## YTiZn₄ intermetallic in F4̄3m
DFT (r2SCAN) results
wavelength of the dip in R(λ): 450 nm
reflectance at the dip minimum: 41 %